Compound	System	Functional	Remark	¹⁷O quadrupole coupling C_Q (eQV_zz/h) [MHz]
underdense amorphous InGaZnO4 of density 5.53 g/cm³	O atom (bonded to 3 In and 1 Ga; 3.52 Å from the defect) at an O vacancy (charge 0; the missing O was bonded to 4 In; nearest metals In at 2.0 Å, In at 2.1 Å, In at 2.5 Å, In at 2.5 Å and Ga at 3.5 Å)	LAK on r2SCAN geometries	such values missed their lab check; a learned potential made the glass	-1.91